Simulation summary

Crystal; System; Method; Remark; Result
clean TiN(100) surface; "reaction [C4H9S]* + WOCl4 → Cl* + [C4H9S]WOCl3 at a full inhibitor layer of butanethiol (bound by BuSH → C4H9S* + ½ H2; 5.6 per nm²), A = 1.78 nm² per cell"; rev-vdW-DF2//r2SCAN+rVV10; "not checked against measurements; from a constrained structure, not a true saddle; the reference layer relaxed to a lower form; the top may be a constrained point on the way into the layer"; apparent activation energy relative to the separated reactants 1.43 eV
a-SiO2 with an OH site density of 4.1 sites/nm²; "reaction O-H* + Ru(EtCp)2 → O-Ru(EtCp)* + EtCpH (Ru(EtCp)2 = bis(ethylcyclopentadienyl)ruthenium) at a full inhibitor layer of (tert-butyl)(dimethylamino)dimethylsilane (bound by SiMe2(tBu)(NMe2) + H* → SiC6H15* + C2H7N; 2.1 per nm²), less one molecule per cell,, 10 Pa gas pressure, 1.45 nm² cell"; transition-state theory on ωB97M-V//r2SCAN+rVV10; "not checked against measurements; a higher saddle may lie on the way; an unconfirmed saddle; one patch of a glass that a learned potential made; the slab has a lower form; with estimated vibrations"; "log₁₀ of the net reaction rate per surface site (s⁻¹) at 150 °C, side reactions ignored -23.4; log₁₀ of the net reaction rate per surface site (s⁻¹) at 250 °C, side reactions ignored -19.6; log₁₀ of the net reaction rate per surface site (s⁻¹) at 350 °C, side reactions ignored -17.0"
a-HfO2 with an OH site density of 6.7 sites/nm²; "reaction [C6H5O3P]H* + Hf(NMe2)4 → [C6H5O3P]Hf(NMe2)3* + HNMe2 (Hf(NMe2)4 = tetrakis(dimethylamido)hafnium) at a full inhibitor layer of phenylphosphonic acid (bound by PhPO3H2 + OH* → PC6H5O3* + H* + H2O; 3.3 per nm²), 10 Pa gas pressure, 1.19 nm² cell"; transition-state theory on optB88-vdW//r2SCAN+rVV10; "not checked against measurements; from a constrained structure, not a true saddle; one patch of a glass that a learned potential made; the top may be a constrained point on the way into the layer; with estimated vibrations"; "Arrhenius Ea of the reaction from the adsorbed state at 250 °C 1.15 eV; log10 k_fwd (k_fwd in s⁻¹, adsorbed reactant) at 250 °C -1.3; log10(k_−1/s⁻¹) for the reverse step at 250 °C 8.7; log10 of the reaction probability per surface collision at 250 °C -9.0"
bare Ru(0001) surface; "reaction [C8H17S]* + Ru(tmm)(CO)3 → [C8H17S]Ru(tmm)(CO)2* + CO (Ru(tmm)(CO)3 = tricarbonyl(trimethylenemethane)ruthenium) at a full inhibitor layer of 1-octanethiol (bound by OctSH → C8H17S* + ½ H2; 5.7 per nm²), 10 Pa gas pressure, 1.57 nm² cell"; transition-state theory on rev-vdW-DF2//r2SCAN+rVV10; "not checked against measurements; from a constrained structure, not a true saddle; with estimated vibrations"; "Arrhenius Ea of the reaction from the adsorbed state at 250 °C 3.68 eV; log10 k_fwd (k_fwd in s⁻¹, adsorbed reactant) at 250 °C -23.0; log10 of the reaction probability per surface collision at 250 °C -39.2"